DFT results

Mn2Ca2SrO6 [No. 139] | PBE+U | a-axis lattice constant: 3.809 Å | cell parameter along the c axis: 20.02 Å